Calculated properties

Compound & Space group & Case & Theory & Remark & Result & experiment \\
\hline
orthorhombic magnesium cadmium zinc telluride MgCd$_2$ZnTe$_4$ & Pmm2 & beryllium incorporated on the magnesium sublattice (BeMg), substituted fraction x = 1/4 & r²SCAN & - & substitution energy 1.42 eV & - \\
orthorhombic zirconium boride Zr$_3$B$_4$ & Immm & (100)-oriented surface, film 8.0 angstroms in thickness & PBEsol & - & density of states within about 0.2 eV of the Fermi level 0.487 states/eV per atom & - \\
Mg3CdSn2O6 & Pm & - & HSE06 & - & calculated widest gap near the Fermi level 2.170 eV; calculated gap between filled and empty levels 2.170 eV & - \\
triclinic Sn$_2$Si$_5$Ge$_7$ & P1 & neutral silicon-on-tin antisite (SiSn) (site 1 of 2), 28-atom simulation cell & HSE06 & - & calculated widest gap near the Fermi level 0.938 eV; calculated gap between filled and empty levels 0.938 eV & - \\
monoclinic CdBiS$_2$Cl & C2/m & (110)-oriented surface, film 11.3 angstroms in thickness & r2SCAN+D3(BJ) & - & calculated smallest direct gap 2.465 eV & - \\
orthorhombic Co-Ni compound CoNi$_2$ & Immm & neutral missing cobalt atom (VCo), 27-atom simulation cell & PBEsol & - & density of states within about 0.4 eV of the Fermi level 1.230 states/eV per atom; spin polarisation near the Fermi level -62.60 %; net spin moment of the cell 24.49 μB; largest spin moment on one atom 1.818 μB & - \\
hexagonal magnesium nickel phosphide MgNiP & P6$_3$/mmc & tellurium incorporated on the phosphorus sublattice (TeP), substituted fraction x = 1/8 & HSE06 & - & density of states within about 0.4 eV of the Fermi level 0.349 states/eV per atom & - \\
monoclinic In$_2$Ga$_2$SSe$_3$ & Pm & two-dimensional crystal, thickness 1 layer & mTASK & - & hole mass (harmonic mean over directions) 3.941 m_e & - \\
orthorhombic Pd-Al compound PdAl$_3$ & Pnma & tin incorporated on the aluminum sublattice (SnAl) (9-fold site), substituted fraction x = 1/24 & WC & - & density of states within about 0.4 eV of the Fermi level 0.263 states/eV per atom & - \\
LiAs & P21/c & neutral As vacancy (site 1 of 2), 32-atom cell, Li-rich & PET-OMat-S (machine-learned potential) & - & formation energy -0.13 eV & - \\
hexagonal MgPbSSe & P$\bar{6}$m2 & - & r²SCAN & doubtful & mean electron effective mass 0.68 electron masses & - \\
tetragonal strontium niobium oxide Sr$_4$Nb$_3$O$_{10}$ & I4/mmm & yttrium incorporated on the strontium sublattice (YSr) (9-fold site), substituted fraction x = 1/8 & r²SCAN & - & density of states within about 0.4 eV of the Fermi level 0.282 states/eV per atom & - \\
E-phase TiNiSi & - & - & TM & - & density of states within about 0.4 eV of the Fermi level 0.524 states/eV per atom & - \\
Cs2TaBrI5 & I4mm & S substituting for Br, 1 in 4 & OFR2 & - & density of states within about 0.4 eV of the Fermi level 0.667 states/eV per atom & - \\
rhombohedral Fe-Ga compound FeGa & R$\bar{3}$m & cadmium incorporated on the gallium sublattice (CdGa) (site 1 of 3), substituted fraction x = 1/13 & r²SCAN & - & density of states within about 0.4 eV of the Fermi level 0.472 states/eV per atom; spin polarisation near the Fermi level -59.23 %; net spin moment of the cell 31.84 μB; largest spin moment on one atom 2.780 μB & - \\
trigonal In$_3$Ga$_5$Se$_5$S$_3$ & P3m1 & phosphorus incorporated on the selenium sublattice (PSe) (site 5 of 5), substituted fraction x = 1/15 & BEEF-vdW & doubtful: it includes the strain energy of another functional's geometry & substitution energy 1.91 eV & - \\
hexagonal scandium tin antimonide Sc$_{10}$Sn$_3$Sb$_3$ & P$\bar{6}$2m & neutral scandium-on-tin antisite (ScSn), 32-atom simulation cell & r²SCAN & - & density of states within about 0.4 eV of the Fermi level 0.894 states/eV per atom & - \\
Y2Rh2Zn & Immm & - & r2SCAN+D3(BJ) & - & formation energy -0.82 eV per atom & - \\
rhombohedral tin disulfide (SnS$_2$) & R$\bar{3}$m & two-dimensional crystal, 3 ML & HSE12s & - & calculated band gap 2.43 eV & SnS2 (P-3m1): band gap 2.27 eV (monolayer) \\
cubic La$_6$In$_2$NF & Fm$\bar{3}$m & lead incorporated on the indium sublattice (PbIn), substituted fraction x = 1/8 & r2SCAN+SOC & - & density of states within about 0.4 eV of the Fermi level 0.732 states/eV per atom & - \\
tetragonal Sc-Rh-Cu compound Sc$_4$Rh$_3$Cu & P4/mmm & - & r²SCAN & - & density of states within about 0.2 eV of the Fermi level 0.381 states/eV per atom & - \\
monoclinic Y-Zn-Al compound Y$_3$Zn$_4$Al$_7$ & C2/m & mercury incorporated on the zinc sublattice (HgZn) (9-fold site), substituted fraction x = 1/12 & r²SCAN & - & lattice constant a 15.85 Å; lattice constant b 4.193 Å; lattice constant c 9.831 Å; mean distance from the doped site to its 9 nearest neighbours 2.872 Å; change in volume per atom 0.983 % & - \\
monoclinic Ga$_5$AlP$_4$Sb$_2$ & Cm & - & SOGGA & - & volume 22.6 Å³ per atom & - \\
cubic Nb-Mo-Ru compound Nb$_2$MoRu & Fm$\bar{3}$m & tungsten incorporated on the molybdenum sublattice (WMo), substituted fraction x = 1/8 & PBEsol & - & substitution energy 0.30 eV & - \\
tetragonal Co-Ni compound Co$_2$Ni & I4$_1$/amd & (001)-oriented surface, film 10.3 angstroms in thickness & BEEF-vdW & - & work function 4.85 eV & - \\
trigonal potassium silver cobalt hydride K$_2$AgCoH$_6$ & P$\bar{3}$m1 & neutral silver-on-potassium antisite (AgK), 30-atom supercell, referenced to the pure elements & AM05 & doubtful: it includes the strain energy of another functional's geometry & formation energy 1.92 eV & - \\
tetragonal niobium nickel germanide NbNiGe & I4/mmm & gallium incorporated on the germanium sublattice (GaGe), substituted fraction x = 1/10 & PET-OMAD-S (machine-learned potential) & - & substitution energy 0.49 eV & - \\
monoclinic Ti$_2$TeSe$_6$ & C2/m & two-dimensional crystal, 3 ML & r2SCAN+D3(BJ) & - & mean distance to the nearest neighbour 2.571 Å; height between the outermost atoms 15.53 Å; mean spacing of the layers 6.184 Å & - \\
Ba3Rh2BiO9 & P-3m1 & neutral O vacancy (next to 1 Rh), 30-atom cell & PBEsol & - & calculated gap between filled and empty levels 0.000 eV & - \\
Zr5S2 & C2/c & (001) surface, 15.9 Å film & HSE06 & - & work function 3.50 eV & - \\
cubic Pt-Cu compound PtCu$_3$ & Pm$\bar{3}$m & zirconium incorporated on the platinum sublattice (ZrPt), substituted fraction x = 1/8 & r2SCAN+SOC & - & density of states within about 0.4 eV of the Fermi level 0.410 states/eV per atom & - \\
monoclinic Au-Cu-Zn compound Au$_4$Cu$_2$Zn$_3$ & C2/m & - & HSE06 & doubtful: it includes the strain energy of another functional's geometry & formation energy -0.18 eV per atom & - \\